The Y_Zr–Al_Zr complex in baddeleyite (zirconia) (charge -1, spin 1/2, about C1 symmetry, nucleus: Zr with 7 O at 2.05 to 2.28 Å, 6.76 Å from the atom with the most spin) was studied in r2SCAN on HSE06 geometries (remark: this charge is never the stable one; the isotropic part is numerically unsure by about 3 MHz; the isotropic part lacks core polarization; in a test radical the isotropic part was over 25% off the all-electron value), where its ⁹¹Zr Fermi contact term A_iso equals -1.45 MHz.